Simulation summary

[HSE06-D3(BJ)//r²SCAN+rVV10] 6-fold site of α-AlF3(01-12), reaction Al* + 3 F* + CH3COOH(g) → Al vacancy + AlF2(CH3COO)(g) + HF(g) at a top Al atom (originally bonded to 6 F), cell area 1.92 nm² (remark: r2SCAN+rVV10 missed its lab check on which materials etch): energy change of the overall reaction per etched atom = 4.80 eV